Formula; Case; Functional; Remark; Result
bilayer of SnSSe (Se-Sn-S from the bottom) on GaSe midway between AbbA BaC and AbbA CbA stacking; sites labeled bottom to top, uppercase for anions and lowercase for cations, strained to the same lattice parameter; optB86b-vdW; "not checked against measurements; sensitive to the choice of valence shells"; "ΔE_stack w.r.t. AbbA BaC 14.02 meV per unit cell; interlayer spacing d (between the facing atomic planes) 3.262 angstrom"
GaS/PtSSe van der Waals heterostructure with GaS below and PtSSe above, AbbA CbA stacked, PtSSe sequence Se-Pt-S from the bottom; sites labeled bottom to top, uppercase for anions and lowercase for cations, strained to the same lattice parameter; DFT-LDA; not checked against measurements; "ΔE_stack w.r.t. AbbA BaC 3.89 meV per unit cell; interlayer spacing d (between the facing atomic planes) 2.953 angstrom; electrostatic potential jump from the vacuum below to the vacuum above -843.7 mV; frequency of the shearing vibration between rigid layers 17.0 cm^-1; rigid-layer LBM frequency 24.1 cm^-1"